Calculated properties

crystal	space group	theory	largest atomic spin magnetic moment [μB]
MnNiB3O7	Cmme, orthorhombic	r2SCAN	4.630